- Br⁻ production by DEA to gas-phase CClBrI₂ with CClI₂ as the neutral fragment: CCSD(T)//ωB97X-D3(BJ) (remark: not checked against measurements) thermochemical threshold energy at 0 K -1.07 eV
- alpha-Al₂O₃ (R3̄c, No. 167), complex of hydrogen at an interstitial site and hydrogen at an interstitial site (Hᵢ–Hᵢ), charge -1, spin 1/2, about C1 symmetry, nucleus: O with 4 Al at 1.86 to 1.95 Å and 1 H at 2.03 Å, 2.03 Å from the atom with the most spin: r2SCAN on HSE06 geometries (remark: this charge is never the stable one) quadrupole coupling eQVzz/h of ¹⁷O 2.09 MHz, net spin on the atom (in its Voronoi cell) 0.052 electrons
- Pb₂ZrTiO₆ (R3m, No. 160), tantalum substitutional on titanium (TaTi): DD-RSH-CAM (remark: this charge state isn't settled) distance from the Ta atom to its nearest neighbour, O (charge +1) 1.92 Å, displacement of the Ta atom from the lattice site (charge +1) 0.05 Å, distance from the Ta atom to its nearest neighbour, O (charge 0) 1.92 Å, displacement of the Ta atom from the lattice site (charge 0) 0.06 Å
- H-passivated Si(110) surface with one H bonded to each top-layer Si, gain peak (mostly the Si-H stretch of SiH bonded to three Si; the higher in wavenumber of 2 such) in the infrared difference spectrum (after less before, reacting groups only, field normal to the surface, 20 cm-1 line width) of the step Si-H* + SiMe3(NMe2) → Si-SiMe3* + HNMe2, in-plane cell area of 1.3 nm²: r2SCAN+rVV10 (remark: not checked against measurements; this method's intensities are noisy on Si and Ge, and weak ones by twofold or more; the product may have lower forms) infrared intensity gained (per cell, as that of one line of the same height) 2.9 km/mol